Task: estimate the DFT (PBEsol) result for rhombohedral Zn5Sb (R32, #155).
Answer: density of states within about 0.2 eV of the Fermi energy 0.261 states/eV per atom

Task: estimate the DFT (PBE) result for CoNi3Si4 (Pm) (on the lattice of CoNi3Ge4).
Answer: density of states within about 0.2 eV of the Fermi energy 0.356 states/eV per atom

Q: What does DFT (r2SCAN) give for Pb2NbSnO6 (P4/mmm)?
A: The density of states within about 0.2 eV of the Fermi energy is 0.313 states/eV per atom.

Task: estimate the TPSS result for CoCuSn2 (P-6m2).
Answer: density of states within about 0.2 eV of the Fermi energy 0.749 states/eV per atom

Task: estimate the WC result for trigonal Sn2GeC (P3m1, #156) (remark: doubtful).
Answer: density of states within about 0.2 eV of the Fermi energy 0.215 states/eV per atom

Q: What does PBE+D3(BJ) give for rhombohedral AuBiAsBr (R3m, #160) (-0.8% uniaxial strain along [1-100])?
A: The density of states within about 0.2 eV of the Fermi energy is 0.141 states/eV per atom, the strain energy is 0.257 meV/atom and the axial stress under uniaxial loading (tensile positive) is -0.312 GPa.

Q: What does rev-vdW-DF2 give for trigonal AlBCS (P3m1, #156)?
A: The density of states within about 0.2 eV of the Fermi energy is 0.289 states/eV per atom and the mean Fermi speed is 6.482 10⁵ m/s.

Task: estimate the GFN1-xTB (tight binding) result for SnGe6Si (R3m) (+1% biaxial strain in the (11-20) plane).
Answer: density of states within about 0.2 eV of the Fermi energy 0.050 states/eV per atom, strain energy 1.799 meV/atom and average in-plane normal stress (+ tensile, − compressive) 1.137 GPa

Q: What does optB88-vdW give for hexagonal MoVS4 (P-6m2, #187) (-1.2% biaxial strain in the (0001) plane)?
A: The density of states within about 0.2 eV of the Fermi energy is 0.349 states/eV per atom, the DOS spin polarization near EF is -28.80 % and the largest single-site spin moment (m_max) is 0.630 μB.

Task: estimate the optB88-vdW result for orthorhombic TiNiGe2 (Pmn21, #31) (-2.25% biaxial strain in the (001) plane).
Answer: density of states within about 0.2 eV of the Fermi energy 0.450 states/eV per atom

Task: estimate the DFT (PBEsol) result for monoclinic Si4C (Cm, #8) (-0.5% biaxial strain in the (0001) plane).
Answer: density of states within about 0.2 eV of the Fermi energy 0.157 states/eV per atom, strain energy 0.401 meV/atom and average in-plane normal stress (+ tensile, − compressive) -0.692 GPa

Task: estimate the DFT (LDA) result for monoclinic Fe2CoNi (P2/m, #10) (-2% uniaxial strain along [010]).
Answer: density of states within about 0.2 eV of the Fermi energy 0.963 states/eV per atom, mean Fermi speed 2.828 10⁵ m/s, DOS spin polarization near EF -67.54 % and largest single-site spin moment (m_max) 2.689 μB